Calculated properties

formula	space group	system	theory	remark	E_surf [J m⁻²]
MgZn4S3Te2	R3m, no. 160	(11-20) slab, d_slab = 8.0 Å	PET-OMAD-S (machine-learned potential)	-	0.21
HoAgTe2	P-421m, no. 113	(001) slab, d_slab = 9.3 Å	PBEsol	-	0.43
LaIr2GaGe	P4/nmm	(100) surface, 10.5 Å film	PET-OMat-S (machine-learned potential)	-	1.24
Ga2GeO5	Cmcm, no. 63	(001) slab, d_slab = 14.4 Å	HSE06	-	1.16
Ta6Zn7	R-3m, no. 166	(10-11) slab, d_slab = 4.3 Å	HISS	doubtful: it includes the strain energy of another functional's geometry	2.58
CoNi	Pnma, no. 62	(100) slab, d_slab = 8.5 Å	HSE03	doubtful: it includes the strain energy of another functional's geometry	1.63
HgGeSb2	I-42d, no. 122	(110) slab, d_slab = 6.7 Å	MACE-MPA-0 (machine-learned potential)	-	0.27
In5N3As2	R-3m, no. 166	(11-20) slab, d_slab = 3.5 Å	PET-OMat-S (machine-learned potential)	-	0.22